2H-silicon carbide | PBE | energy relative to the R3m structure: 3.29 meV/atom